A Ga atom (neighbours O at 1.82, 1.84 and 1.90 Å; H at 1.80 Å; nearest metal Ga at 2.70 Å; 1.58 Å from the defect) at an O vacancy holding one H (charge 0; as H on metal; the missing O was bonded to 3 Ga and 1 Zn; nearest metals Ga at 1.6 Å, Ga at 1.9 Å, Ga at 2.0 Å, Zn at 2.6 Å and Ga at 3.5 Å) in amorphous oxide of Ga and Zn in the atomic ratio 5:1 was studied in LAK on r2SCAN geometries (remark: not checked against measurements; a learned potential made the glass; the isotropic part lacks core polarization; this form is never the stable one in HSE06), where its isotropic ⁶⁹Ga hyperfine coupling equals 378 MHz, its principal ⁶⁹Ga hyperfine value (smallest in size) equals 340 MHz, its principal ⁶⁹Ga hyperfine value (middle in size) equals 342 MHz and its principal ⁶⁹Ga hyperfine value (largest in size) equals 452 MHz.